Compound & System & Method & Remark & Monolayer thickness (top atom of the uncoated surface to top atom of the molecules, excluding H) [Å] \\
\hline
H/Si(110) (1 ML, on-top sites) & ordered monolayer of the alkene C10H20 (Si-H* + R-CH=CH2 → Si-CH2CH2R*, R = octyl), 4.79 molecules per nm², 2 per cell & rev-vdW-DF2 & this kind of calculation missed its lab check & 11.7 \\
pristine (0001) facet of Co & ordered monolayer of the phosphonic acid C18H39O3P (R-PO(OH)2 → RPO3H* + ½ H2, R = octadecyl), 4.76 molecules per nm², 1 per cell & rev-vdW-DF2 & this kind of calculation missed its lab check & 22.8 \\
bare MgO(100) & ordered monolayer of the sulfonic acid C8H18O3S (R-SO3H → RSO3* + H*, R = octyl, H* on a surface anion), 3.25 molecules per nm², 2 per cell & rev-vdW-DF2 & this kind of calculation missed its lab check & 9.4 \\
clean monoclinic ZrO$_2$(001) & ordered monolayer of the thiol C8H18S (R-SH → RS* + H*, R = octyl, H* on a surface anion), 2.48 molecules per nm², 2 per cell & rev-vdW-DF2 & this kind of calculation missed its lab check; includes a rearrangement of the surface & 5.7 \\
pristine (111) facet of Al & ordered monolayer of the phosphonic acid C11H23O3P (R-PO(OH)2 → RPO3H* + ½ H2, R = undec-10-enyl), 4.84 molecules per nm², 1 per cell & rev-vdW-DF2 & this kind of calculation missed its lab check & 14.8 \\
unmodified GaN (10$\bar{1}$0) surface & ordered monolayer of the carboxylic acid C3H6O2 (R-COOH → RCOO* + H*, R = ethyl, H* on a surface anion), 3.04 molecules per nm², 1 per cell & rev-vdW-DF2 & this kind of calculation missed its lab check & 3.6 \\
unmodified NiAl (110) surface & ordered monolayer of the thiol C4H10S (R-SH → RS* + ½ H2, R = butyl), 4.33 molecules per nm², 1 per cell & rev-vdW-DF2 & this kind of calculation missed its lab check & 5.4 \\
pristine (111) facet of Pt & ordered monolayer of the phosphonic acid C12H11O3P (R-PO(OH)2 → RPO3H* + ½ H2, R = biphenyl-4-yl), 5 molecules per nm², 2 per cell & rev-vdW-DF2 & this kind of calculation missed its lab check; includes a rearrangement of the surface & 11.7 \\
pristine (111) facet of Ni & ordered monolayer of the phosphonic acid C18H39O3P (R-PO(OH)2 → RPO3H* + ½ H2, R = octadecyl), 4.81 molecules per nm², 1 per cell & rev-vdW-DF2 & this kind of calculation missed its lab check & 22.8 \\
pristine (111) facet of Ir & ordered monolayer of the phosphonic acid C11H26NO3P (R-PO(OH)2 → RPO3H* + ½ H2, R = 11-aminoundecyl), 3.93 molecules per nm², 1 per cell & rev-vdW-DF2 & this kind of calculation missed its lab check & 13.3 \\
bare rutile TiO2(110) & ordered monolayer of the phosphonic acid C12H11O3P (R-PO(OH)2 → RPO3H* + H*, R = biphenyl-4-yl, H* on a surface anion), 5.23 molecules per nm², 2 per cell & rev-vdW-DF2 & this kind of calculation missed its lab check; sensitive to the slab's thickness; not every molecule is bonded to the surface; protons moved, so the layer isn't quite the equation's product & 11.0 \\
pristine (10$\bar{1}$0) surface of wurtzite ZnO & ordered monolayer of the phosphonic acid C11H26NO3P (R-PO(OH)2 → RPO3H* + H*, R = 11-aminoundecyl, H* on a surface anion), 3.98 molecules per nm², 2 per cell & rev-vdW-DF2 & this kind of calculation missed its lab check; a proton has passed between the heads, so the equation gives their average form & 13.7 \\
Ge(100)-(2×1), with one H on each dimer atom & ordered monolayer of the alkene C8H3F5 (Ge-H* + R-CH=CH2 → Ge-CH2CH2R*, R = pentafluorophenyl), 3.13 molecules per nm², 2 per cell & rev-vdW-DF2 & this kind of calculation missed its lab check & 7.2 \\
bare α-Al2O3(1-102) & ordered monolayer of the sulfonic acid C12H26O3S (R-SO3H → RSO3* + H*, R = dodecyl, H* on a surface anion), 2.74 molecules per nm², 2 per cell & rev-vdW-DF2 & this kind of calculation missed its lab check & 9.9 \\
pristine (0001) facet of Ru & ordered monolayer of the phosphonic acid C18H39O3P (R-PO(OH)2 → RPO3* + H2, R = octadecyl), 3.17 molecules per nm², 1 per cell & rev-vdW-DF2 & this kind of calculation missed its lab check & 16.0 \\